DFT results

mercury phosphide HgP2 (space group Pna21) / r²SCAN+rVV10 / calculated energy gap 1.48 eV